Computed values

1. bare TiN(100) surface, band of the Ti-Cl stretch of Cl bonded to Ti (one mode per cell) at the reacting site after the step HfCl4 → HfCl3* + Cl*, cell area 1.2 nm²: GGA-PBEsol (remark: not checked against measurements; the product may have lower forms; less sure, as it couples to atoms that were held) IR intensity per cell with the field normal to the surface 9.8 km/mol